Calculated properties

WRuPtNi [No. 119] by HSE06 → computed energy gap 0.00 eV
LaCo2NiCu2 [No. 66] by PBEsol → density of states within about 0.4 eV of the Fermi energy 1.021 states/eV per atom, electron spin polarization in an energy window around E_F -51.34 %, largest atomic spin magnetic moment 1.159 Bohr magnetons, enthalpy of mixing ΔH_mix from the P6/mmm end members LaNi3Cu2 and LaCo3Cu2 27.04 meV/atom
MgY3C [No. 221] by PBEsol → bulk modulus K 69 GPa
TiNb5W2Al4 [No. 107] by HSE06 → density of states within about 0.4 eV of the Fermi energy 0.528 states/eV per atom
Ti4Pt4SnSi3 [No. 121] by r²SCAN50 → computed minimum direct band gap 3.521 eV
Zr2Ag3 [I4/mmm] by rev-vdW-DF2 → volume per atom 19.2 A^3/atom
ordered Mo0.5W0.5Ge2 [No. 65] by r²SCAN+SOC → volume per atom 15.1 A^3/atom
Cd2Zn4S5Se [No. 160] by vdW-DF-cx → formation energy -0.78 eV per atom
TiCo2In [No. 225] by LDA (remark: without LO-TO splitting) → highest phonon wavenumber at q = 0 (without LO–TO splitting) 239 cm^-1
HgGaAlSeTe3 [No. 1] by PET-OMAD-S (machine-learned potential) → bulk modulus K 30 GPa
KNaMg2As2 [No. 99] by optB88-vdW (remark: doubtful) → hole effective mass (harmonic mean over directions) 0.322 m₀
VCo3Al2 [P4/mmm] by r²SCAN+rVV10 → density of states within about 0.2 eV of the Fermi energy 0.576 states/eV per atom, electron spin polarization in an energy window around E_F 77.47 %, largest atomic spin magnetic moment 1.021 Bohr magnetons
PtAgCuAl3 [No. 25] by PBEsol → minimum optical phonon frequency ω_min at the Γ point (imaginary modes negative) 82.97 cm^-1, EPC constant λ 0.433, electron mean free path (EMFP) at 300 K 10.41 nm
LaRu2SiAs [No. 107], -0.5% (001) biaxial strain by PET-MAD-S 1.6 (machine-learned potential) → minimum optical phonon frequency ω_min at the Γ point (imaginary modes negative) 96.87 cm^-1
SnPb3CGe3 [P3m1] by rMS-RPBEl → density of states within about 0.2 eV of the Fermi energy 0.266 states/eV per atom
YLuSi2O7 [No. 5] by LDA (remark: doubtful: it includes the strain energy of another functional's geometry) → formation energy -3.61 eV per atom
TiMoCSi [No. 25] by HSE06 → formation energy -0.22 eV per atom
CdMg2O3 [P3m1] by PBEsol (remark: without LO-TO splitting) → highest phonon wavenumber at q = 0 (without LO–TO splitting) 603 cm^-1
TiTaMnPt [No. 216] by rMS-RPBEl → volume per atom 15.0 A^3/atom
AgMnInTe3 [No. 1], +3% (100) biaxial strain by PET-OMat-S (machine-learned potential) → volume per atom 34.5 A^3/atom
Ta5V [No. 65] by r²SCAN → volume per atom 17.3 A^3/atom
MgCd2HgS4 [No. 121], +0.5% (001) biaxial strain by PET-OMat-S (machine-learned potential) → strain energy per atom 0.193 meV/atom, mean in-plane normal stress in the tension-positive convention 0.241 GPa
Gd3As2Bi [No. 164] by rMS-RPBEl → magnetization M 3.51 μB per atom
B7N2P4As [No. 160] by r²SCAN+rVV10 → m_e* 0.31 m₀
Zn3Al [I4/mmm] by HISS → computed energy gap 0.00 eV
Au2AgBi3In2 [No. 21] by PBEsol → density of states within about 0.2 eV of the Fermi energy 0.381 states/eV per atom
ordered MgSe0.5Te0.5 [No. 123], +2.25% shear deformation between [100] and [001] by r²SCAN → computed energy gap 1.18 eV
Pb3Ge5 [No. 38], +2.25% (010) biaxial strain, out-of-plane dimension fixed by r²SCAN → density of states within about 0.2 eV of the Fermi energy 0.205 states/eV per atom, strain energy per atom 9.584 meV/atom, mean in-plane normal stress in the tension-positive convention 2.114 GPa
CrMn2Pt [No. 123] by PET-OMat-S (machine-learned potential) → minimum optical phonon frequency ω_min at the Γ point (imaginary modes negative) 110.8 cm^-1
WTiAl10 [P312] by HISS → computed energy gap 0.00 eV
In4N3P [P3m1] by MS1 → formation energy 0.15 eV per atom
Na3Ag2AuC6 [No. 12] by vdW-DF2 → m_e* 0.37 m₀